crystal	case	method	remark	reaction energy of the ligand's uptake [eV]
clean (-111) facet of m-HfO2	reaction Hf(Me2amd)2* + H(Me2amd)(g) → Hf(Me2amd)3* + H* (on O) (Me2amd = N,N'-dimethylacetamidinate) at a top Hf atom (originally bonded to 6 O), 1.31 nm² slab cell	RPBE//r2SCAN+rVV10	not checked against measurements; a state may be metastable; crowded by its periodic images; the last uptake includes an O atom's return to its site	1.13
(100)-oriented β-ZrF4 surface	reaction Zr* + NMe3(g) → Zr(NMe3)* at a top Zr atom (originally bonded to 6 F), 1.54 nm² slab cell	r2SCAN+rVV10	not checked against measurements	-1.79
CaF2(111) slab	reaction Ca(C2H5)* + F* + C2H6(g) → Ca(C2H5)2* + HF(g) at a top Ca atom (originally bonded to 7 F), 1.52 nm² slab cell	ωB97M-V//r2SCAN+rVV10	not checked against measurements	3.29
HfF4(100) slab	reaction Hf(N2H4)* + N2H4(g) → Hf(N2H4)2* at a top Hf atom (originally bonded to 6 F), 1.52 nm² slab cell	ωB97M-V//r2SCAN+rVV10	not checked against measurements	-1.39